Simulation summary

According to PBEsol+DMFT at 600 K with U = 5.6 eV, J = 0.76 eV and a fixed double counting, paramagnetic, HfTiCr2Mn2 [Imm2] (u: 5.6, j: 0.76, double counting: fixed, bands: pbesol, kelvin: 600) has a paramagnet's gap by DMFT of 0.0 eV, a mass enhancement by DMFT of 1.75, an electronic heat capacity coefficient γ by DMFT, per formula unit of 29.3 mJ/(mol K²), a paramagnet's largest lasting local moment along one axis by DMFT of 0.74 μB and a largest instantaneous local moment along one axis by DMFT of 2.34 μB.
At the PBEsol+DMFT at 600 K with a fixed double counting, paramagnetic level, Ni9S8 [Fm-3m] (double counting: fixed, kelvin: 600) shows a paramagnet's gap by DMFT of 0.0 eV, a mass enhancement by DMFT of 1.40, an electronic heat capacity coefficient γ by DMFT, per formula unit of 65.6 mJ/(mol K²), a paramagnet's largest lasting local moment along one axis by DMFT of 0.30 μB and a largest instantaneous local moment along one axis by DMFT of 1.11 μB.
At the r²SCAN+DMFT at 600 K with J = 0.7 eV and a fixed double counting, paramagnetic level, FeCoAl2 [P4/mmm] (j: 0.7, double counting: fixed, bands: r2scan, kelvin: 600) shows a paramagnet's gap by DMFT of 0.0 eV, a paramagnet's largest lasting local moment along one axis by DMFT of 0.87 μB and a largest instantaneous local moment along one axis by DMFT of 1.75 μB.
At the PBEsol+DMFT at 600 K with J = 1 eV and a fixed double counting, paramagnetic level, ScTiMn3Ge [P6_3mc] (j: 1.0, double counting: fixed, bands: pbesol, kelvin: 600) shows a paramagnet's gap by DMFT of 0.0 eV, a mass enhancement by DMFT of 2.70, an electronic heat capacity coefficient γ by DMFT, per formula unit of 31.8 mJ/(mol K²), a paramagnet's largest lasting local moment along one axis by DMFT of 1.34 μB and a largest instantaneous local moment along one axis by DMFT of 2.52 μB.
At the PBEsol+DMFT at 600 K with a fixed double counting, paramagnetic level, Hf2VMn3 [P6_3/mmc] (double counting: fixed, bands: pbesol, kelvin: 600) shows a paramagnet's gap by DMFT of 0.0 eV, a mass enhancement by DMFT of 1.90, an electronic heat capacity coefficient γ by DMFT, per formula unit of 37.9 mJ/(mol K²), a paramagnet's largest lasting local moment along one axis by DMFT of 0.90 μB and a largest instantaneous local moment along one axis by DMFT of 2.28 μB.
At the r²SCAN+DMFT at 600 K with a fixed double counting, paramagnetic level, YMnNi4 [F-43m] (double counting: fixed, bands: r2scan, kelvin: 600) shows a paramagnet's gap by DMFT of 0.0 eV, a paramagnet's largest lasting local moment along one axis by DMFT of 3.84 μB and a largest instantaneous local moment along one axis by DMFT of 3.95 μB.
At the PBEsol+DMFT at 600 K with J = 0.3 eV, paramagnetic level, tetragonal spinel CoV2O4 (j: 0.3, double counting: following, bands: pbesol, kelvin: 600) shows a paramagnet's gap by DMFT of 0.0 eV, a paramagnet's largest lasting local moment along one axis by DMFT of 2.83 μB and a largest instantaneous local moment along one axis by DMFT of 2.86 μB.
At the r²SCAN+DMFT at 300 K with a fixed double counting, paramagnetic level, Co3PdAs2 [P4mm] (double counting: fixed, bands: r2scan, kelvin: 300) shows a paramagnet's gap by DMFT of 0.0 eV, a paramagnet's largest lasting local moment along one axis by DMFT of 0.52 μB and a largest instantaneous local moment along one axis by DMFT of 1.53 μB.
At the PBEsol+DMFT at 600 K with a fixed double counting, paramagnetic level, LuSc2V3Ge3 [Immm] (double counting: fixed, bands: pbesol, kelvin: 600) shows a paramagnet's gap by DMFT of 0.0 eV, a mass enhancement by DMFT of 1.50, an electronic heat capacity coefficient γ by DMFT, per formula unit of 45.7 mJ/(mol K²), a paramagnet's largest lasting local moment along one axis by DMFT of 1.18 μB and a largest instantaneous local moment along one axis by DMFT of 2.21 μB.
According to r²SCAN+DMFT at 600 K with a fixed double counting, paramagnetic, V2FeAl [F-43m] (double counting: fixed, bands: r2scan, kelvin: 600) has a paramagnet's gap by DMFT of 0.0 eV, a paramagnet's largest lasting local moment along one axis by DMFT of 1.64 μB and a largest instantaneous local moment along one axis by DMFT of 2.36 μB.
According to r²SCAN+DMFT at 600 K with a fixed double counting, paramagnetic, Co3NiAlSi3 [P2_1] has a paramagnet's gap by DMFT of 0.0 eV and a mass enhancement by DMFT of 1.29.
At the r²SCAN+DMFT at 600 K, paramagnetic level, BiOsO4 [Cmcm] (double counting: following, kelvin: 600) shows a paramagnet's gap by DMFT of 0.0 eV.
At the PBEsol+DMFT at 600 K with a fixed double counting, paramagnetic level, HfMoFe5Al3 [C2/m] (double counting: fixed, bands: pbesol, kelvin: 600) shows a paramagnet's gap by DMFT of 0.0 eV, a mass enhancement by DMFT of 1.53, an electronic heat capacity coefficient γ by DMFT, per formula unit of 36.2 mJ/(mol K²), a paramagnet's largest lasting local moment along one axis by DMFT of 0.43 μB and a largest instantaneous local moment along one axis by DMFT of 1.79 μB.
At the PBEsol+DMFT at 600 K with a fixed double counting, paramagnetic level, LuScCr4Si4 [C2/m] shows a paramagnet's gap by DMFT of 0.0 eV, a mass enhancement by DMFT of 3.49, an electronic heat capacity coefficient γ by DMFT, per formula unit of 137.9 mJ/(mol K²), an instantaneous local moment by DMFT of 2.7 μB and a lasting local moment by DMFT of 1.90 μB.
According to r²SCAN+DMFT at 600 K with a fixed double counting, paramagnetic, La4NiZr2N7 [Immm] (double counting: fixed, bands: r2scan, kelvin: 600) has a paramagnet's gap by DMFT of 0.0 eV, a paramagnet's largest lasting local moment along one axis by DMFT of 0.39 μB and a largest instantaneous local moment along one axis by DMFT of 1.08 μB.
According to r²SCAN+DMFT at 600 K with a fixed double counting, paramagnetic, LuYMoFe3 [P6_3mc] (double counting: fixed, bands: r2scan, kelvin: 600) has a paramagnet's gap by DMFT of 0.0 eV, a paramagnet's largest lasting local moment along one axis by DMFT of 0.81 μB and a largest instantaneous local moment along one axis by DMFT of 1.99 μB.